| compound | symmetry | functional | maximum on-site magnetic moment [μ_B] | Js [T] | abs(P(EF)) [%] | magnetic energy difference ΔE = E_other − EFM (lowest-energy other order) [meV per magnetic atom] |
|---|---|---|---|---|---|---|
| tetragonal CePt2B2C | No. 139 | r2SCAN | 0.82 | 0.00 | 0.0 | -7 |